Computed values

wurtzite GaN (space group P63mc), S on N's site next to a vacancy of N, charge +1, spin 1/2, about C1 symmetry, nucleus: N with 4 Ga at 1.93 to 1.95 Å, 1.93 Å from the atom with the most spin | PBEsol on HSE06 geometries | a_iso(¹⁴N) 23.1 MHz | nitrogen-14 anisotropic hyperfine parameter (A∥ − a)/2 2.63 MHz | ¹⁴N nuclear quadrupole coupling constant 0.30 MHz | Voronoi spin population of the atom 0.060 electrons
w-AlN, nearest-neighbor V_N–Mg_Al pair, charge -1, spin 1/2, about Cs symmetry, nucleus: N with 3 Al at 1.85 Å and 1 Mg at 2.07 Å, 4.87 Å from the atom with the most spin | DD-PBE0 on HSE06 geometries | a_iso(¹⁴N) 3.65 MHz | nitrogen-14 anisotropic hyperfine parameter (A∥ − a)/2 0.33 MHz | ¹⁴N nuclear quadrupole coupling constant -0.45 MHz | Voronoi spin population of the atom 0.007 electrons
h-BN, nearest-neighbor V_N–Al_B pair, at the measured lattice, charge 0, spin 1/2, about C2 symmetry, nucleus: N with 3 B at 1.43 to 1.46 Å, 1.43 Å from the atom with the most spin, mean of 2 alike | r²SCAN on HSE06 geometries (remark: in a test radical the isotropic part was over 25% off the all-electron value) | a_iso(¹⁴N) 2.16 MHz | nitrogen-14 anisotropic hyperfine parameter (A∥ − a)/2 0.88 MHz